[DFT (PBEsol)] ordered Zr0.5Ti0.5Al3 in #123: shear modulus = 90 GPa, tensile modulus = 212 GPa
[r2SCAN+rVV10] hexagonal Zn (0001)/cubic BeS (111)B: shortest nearest-neighbour distance across the interface = 2.28 Å, interfacial dipole shift = -0.645 eV
[r2SCAN+rVV10] trigonal MgBr2 (0001)/trigonal HfS2 (0001): work of separation = 0.204 J/m2, shortest nearest-neighbour distance across the interface = 3.50 Å, interfacial dipole shift = -0.0420 eV
[DFT (r2SCAN)] YU2C3 in #139: net magnetization = 0.00 μ_B/atom